{"compound": "polar orthorhombic (Pca21) ZrO2 with Ba on 9.38% of the cation sites and compensating vacancies on 4.69% of the O sites", "system": "stress-free, one quasi-random Zr29Ba3O61 cell", "method": "DFT-LDA", "remark": "not checked against measurements; the polar phase is strongly distorted", "theoretical electronic band gap (counting any defect levels) [eV]": 3.61}
{"compound": "an interstitial O2 molecule in amorphous In-Ga-Zn oxide (In:Ga:Zn = 1:1:2)", "method": "r²SCAN", "remark": "a learned potential made the glass; not checked against measurements, and a related check on crystals missed", "standard deviation over sites beside voids of the effective correlation energy U [eV]": 0.35}
{"compound": "substrate-free brookite-type TiO2 film ((010) orientation, 6 cation layers)", "system": "indexed with a = 9.2 Å, b = 5.4 Å, c = 5.1 Å, no adsorbates", "method": "r2SCAN on r2SCAN+rVV10 geometries", "remark": "not checked against measurements", "surface energy σ (mean of both faces) [J m-2]": 1.06, "vacuum-level difference ΔE_vac between the two sides (absolute value) [eV]": 0.00}
{"compound": "gaseous SnMe3Cl⁻", "system": "doublet, anion of: chlorotrimethyltin", "method": "ωB97X-D3(BJ)", "maximum C-Sn-Cl angle [deg]": 163}
{"compound": "rock salt AlN with Zn on 16.7% of the cation sites and Zr on 16.7% of the cation sites", "system": "stress-free, one quasi-random Al32Zn8Zr8N48 cell", "method": "DFT-LDA", "remark": "the same calculation in HSE06 missed its lab check", "theoretical electronic band gap (counting any defect levels) [eV]": 1.21}
{"compound": "GaN", "space_group": "P6_3mc, #186", "system": "Li interstitial at the (11-20) prismatic stacking fault, 1/2[1-101] shift, net charge +1 in units of the elementary charge", "method": "r²SCAN", "remark": "not checked against measurements", "ΔE_seg, most favourable site in the fault, negative values favouring segregation [eV]": -0.911}
{"compound": "elementary step Al(C2H5)2I* → Al(C2H5)I* + C2H5* on Al3Sc(111) with mixed Al/Sc termination", "method": "harmonic transition-state theory on RPBE//rev-vdW-DF2", "remark": "an adsorbate has partly split", "log10 k_fwd (s⁻¹) at 200 °C": 4.5, "log10 k_fwd (s⁻¹) at 300 °C": 5.9, "log10 k_fwd (s⁻¹) at 400 °C": 6.8}
{"compound": "electron-impact fragmentation of Ru(CO)4(PH3) gas into the anion Ru(CO)4⁻ and the cation PH3⁺", "method": "PBE0-D3(BJ)//ωB97X-D3(BJ)", "remark": "not checked against measurements", "0 K thermochemical limit for the reaction [eV]": 9.08}